Simulation summary

CoCuAl$_{4}$ [P4/mmm], neutral cobalt-on-aluminum antisite, 24-atom cell by DFT-PBEsol → average nearest-neighbor outward relaxation at the defect site -0.198 angstrom, largest displacement of a host atom 0.559 angstrom